First-principles data

Q: What does DFT (LDA) give for TaMo₂Si₄ [Amm2, No. 38] (remark: doubtful: it includes the strain energy of another functional's geometry)?
A: The mixing energy relative to Mo₃Si₄ and Ta₃Si₄ in the I4/mmm structure is -5.312 meV atom⁻¹.